When a neutral missing Rb atom in Rb₂NaP in No. 194 (supercell of 32 atoms) is calculated with TM, the net spin magnetisation per cell is 0.999 μB and the maximum local spin moment is 0.063 μB.
When a neutral In vacancy (site 1 of 3) in Y2Sc2In3N7 in R3m (42-atom cell) is calculated with MS-PBEl (remark: doubtful: the moment doesn't fit the electron count, so bands are partly filled on this k-mesh), the net spin magnetisation per cell is 2.001 μB and the maximum local spin moment is 0.309 μB.
When Pb on the Ag site in cesium silver bismuth chloride double perovskite (1/4 substitution) is calculated with DFT (LDA) (remark: doubtful), the net spin magnetisation per cell is 0.001 μB and the maximum local spin moment is 0.000 μB.
We ran MS-PBEl on Sn substituting for B in MnB2GeO6 in R-3 (1 in 8) (remark: doubtful: the moment doesn't fit the electron count, so bands are partly filled on this k-mesh) and found that its net spin magnetisation per cell is 20.11 μB and its maximum local spin moment is 4.595 μB.
When neutral Ti on the In site (site 1 of 2) in CaIn₂TiO₆ in No. 146 (supercell of 40 atoms) is calculated with OFR2, the net spin magnetisation per cell is 0.923 μB and the maximum local spin moment is 0.189 μB.
When As on the Se site in Al₂Se₂Te in No. 109 (1/16 substitution) is calculated with DFT-PBEsol (remark: doubtful: the moment doesn't fit the electron count, so bands are partly filled on this k-mesh), the net spin magnetisation per cell is 0.506 μB and the maximum local spin moment is 0.113 μB.
We ran TASK on a neutral missing Al atom (site 3 of 4) in ordered Ga₀.₁₂₅Al₀.₈₇₅P in No. 111 (supercell of 64 atoms) and found that its net spin magnetisation per cell is 2.97 μB and its maximum local spin moment is 0.302 μB.
When Se on the Br site in Cs₂SCl₄Br₂ in No. 139 (1/8 substitution) is calculated with r2SCANh, the net spin magnetisation per cell is 1 μB and the maximum local spin moment is 0.486 μB.
When a neutral Y-on-Li antisite in LiYS2 in I41/amd (32-atom cell) is calculated with MS-B86bl (remark: doubtful: the moment doesn't fit the electron count, so bands are partly filled on this k-mesh), the net spin magnetisation per cell is 1.04 μB and the maximum local spin moment is 0.152 μB.
When Mo on the Hg site in cinnabar mercuric telluride (1/12 substitution) is calculated with DFT-PBEsol (remark: doubtful), the net spin magnetisation per cell is 2.001 μB.
When a neutral Hf vacancy (next to 6 Se) in Hf2Sn2S3Se5 in P3m1 (36-atom cell) is calculated with rVV10 (remark: doubtful: the cell isn't fully relaxed), the net spin magnetisation per cell is 1.125 μB and the maximum local spin moment is 0.139 μB.
When Ag on the Cu site (site 5 of 5) in Sc₅Cu₅O₁₃ in No. 1 (1/10 substitution) is calculated with r2SCAN+D3(BJ)-ATM, the net spin magnetisation per cell is 4 μB and the maximum local spin moment is 0.601 μB.
We ran DFT-r2SCAN on P on the S site (site 2 of 2) in a sheet of Sn₃S₅Se (1/20 substitution) and found that its net spin magnetisation per cell is 1 μB and its maximum local spin moment is 0.305 μB.
When a neutral Mn vacancy in MnAl5 in P-62m (36-atom cell) is calculated with r2SCAN+rVV10 (remark: doubtful: the moment doesn't fit the electron count, so bands are partly filled on this k-mesh), the net spin magnetisation per cell is 4.349 μB and the maximum local spin moment is 2.679 μB.
We ran DFT-r2SCAN on Mn substituting for Al in wurtzite AlN in P63mc (1 in 36) and found that its net spin magnetisation per cell is 4 μB and its maximum local spin moment is 3.297 μB.
When neutral Cd on the Ni site in NiCdF₆ in No. 148 (supercell of 32 atoms) is calculated with DFT-PBEsol, the net spin magnetisation per cell is 2.001 μB and the maximum local spin moment is 0.277 μB.